Computed values

Within DFT (PBEsol), FeCoSn4 in I422 is found to have an atomic volume of 18 Å³ per atom. Within DFT (r2SCAN), AlCuTi2 in P4/mmm is found to have an atomic volume of 15 Å³ per atom. Within hybrid DFT (HSE06), CuIrHf in Cmcm is found to have an atomic volume of 16 Å³ per atom. Hg4SSe2Te in I-42m was studied in DFT (PBEsol), where its atomic volume equals 29 Å³ per atom. Within DFT (PBEsol), B2 InPd (biaxially strained by +1% in the (111) plane) is found to have an atomic volume of 17 Å³ per atom. BeCsBrCl2 in Cc (+1.2% [100] uniaxial strain) was studied in PET-OMat-S (machine-learned potential), where its atomic volume equals 35 Å³ per atom. Within HSEsol, Au4RhMg2 in I4/mmm is found to have an atomic volume of 18 Å³ per atom. SnZrTiS6 in Cm was studied in r2SCAN+D3(BJ), where its atomic volume equals 22 Å³ per atom.